Simulation summary

PBE0-D3(BJ) predicts that gaseous Ru(EtCp)Et(CO)2 has a closest Ru-C separation between the central atom and its ligands of 1.852 Å, a longest Ru-C bond length, centre to ligand of 2.285 Å, a q_IAO of the central Ru of 0.64 e and a Bader charge of the central Ru atom of 0.77 e.

r2SCAN on r2SCAN+rVV10 geometries gives a substrate-free Hf0.5Zr0.5O2 film with a thickness of 6 cation layers, cut parallel to the (100) plane of the polar Pca21 crystal (polar axis c, Hf and Zr in alternate planes, 1×2 cell, bare, doped with 2 La for Hf and 1 O vacancy per 51 Å² cell, dopants in the outermost cation layer at the face with the lower vacuum level before doping) (remark: not checked against measurements; the doped film is only metastable) an E_sol (from h-La2O3, releasing m-HfO2) of -0.439 eV per La and a ΔE_vac(doped) − ΔE_vac(undoped), both taken as the originally higher-E_vac face minus the originally lower one of 1.92 eV.

HSE06//r2SCAN+rVV10 gives the reaction H(surface) + 1/2 Cl2(g) → Cl(surface) + 1/2 H2(g) on Si(110), with one H on each top Si atom, after replacing 4.8 H per nm² by Cl (1.25 nm² cell) (remark: r2SCAN+rVV10 missed its lab check on metals) a coverage-averaged reaction energy, 0 → this coverage of -1.55 eV.

r²SCAN predicts that F at the Cu(111)/α-quartz SiO2(0001) coincidence interface with O-terminated SiO2 (most open Cu site, solute density 1/0.66 nm⁻², coincidence cell 4:1, twist 0°, ε(SiO2) = 2.8%, 2.8%) (remark: not checked against measurements; an idealized interface, with no sites tried inside the SiO2; the solute relaxes over 1 Å off that site) has a dopant or impurity segregation energy, bulk Cu substitutional site as zero (negative if trapped) of -1.77 eV.

TASK predicts that V_C near the interface of SiO2 on the polar faces of 4H-SiC (3.8 Å from the SiO2/4H-SiC(0001) Si-face interface (interface 1), on the 4H-SiC side) (remark: one site in one model; shallow levels aren't counted) has a stable charge state at the VBM of 4H-SiC of 2 e and a defect charge state with the Fermi level at the conduction band edge of 4H-SiC of -2 e.

r2SCAN+rVV10//rev-vdW-DF2 gives *OSiO → *SiO + *O over Mo(110) (remark: not checked against measurements) a surface reaction energy ΔE, each adsorbate in its own cell of -0.64 eV.

r2SCAN+rVV10 gives barium-doped ZrO2 in the polar Pca2_1 phase, Ba on 3.12% of cation sites with compensating V_O on 1.56% of O sites (film orientation (111), -2% biaxial strain, single quasi-random Zr31BaO63 supercell, lowest unconstrained path located for switching 32 formula units) (remark: not checked against measurements) a polarization switching barrier of 26.2 meV per formula unit.

ωB97M(2)//PBE0-D3(BJ) predicts that the gas-phase reaction Si(OMe)3(OAc) → Si(OMe)3 + OAc (remark: not checked against measurements) has a bond dissociation enthalpy, ΔH_298 of 529.7 kJ mol⁻¹.